Calculated properties

Compound & Symmetry & lab value & Theory & Result \\
\hline
Na3Mn2O5 & P-1 & - & DFT (r2SCAN) & largest atomic moment 3.31 μB; magnetisation 0.00 T; lead of parallel spins over the best other order -4 meV per magnetic atom \\
KMn2ScS4 & P-3m1 & - & DFT (r2SCAN) & largest atomic moment 4.13 μB; magnetisation 0.00 T; lead of parallel spins over the best other order -119 meV per magnetic atom \\
half-Heusler GdPtSb & - & - & DFT (r2SCAN) & magnetic moment 0.0 μB per atom \\
CuFeCl4 & P-42c & - & r2SCAN+rVV10 & volume 23 Å³ per atom \\
lithium bismuthide (Li3Bi) & P6_3/mmc & - & hybrid DFT (HSE06) & calculated least direct gap 1.38 eV \\
Ca2IrH5 & I4mm & - & DFT (r2SCAN) & volume 12 Å³ per atom \\
B2 TaRu & - & TaRu (L1_0, P4/mmm): density 14.83 g/cm³ & DFT (r2SCAN) & density 14.84 g/cm³; cohesive energy 7.46 eV/atom; states at Fermi level 0.99 per eV per atom \\
CsCu2F5 & I4_1md & - & r2SCAN+rVV10 & density 4.62 g/cm³; energy above competing phases 65 meV/atom; cohesive energy 3.81 eV/atom \\
RbLa2I5 & I4/mcm & - & HSE06+D3 & calculated band gap 0.8 eV \\
Sc2CF2 & R-3m & - & r2SCAN+rVV10 & barrier to sliding 10.07 meV/Å²; barrier to sliding, at the harder gap if there are two 10.07 meV/Å² \\
Cu4NiTiSe4 & I-4 & - & r2SCAN+rVV10 & bulk modulus 81 GPa \\
LiNiF3 & R-3 & - & r2SCAN+U & volume 10 Å³ per atom \\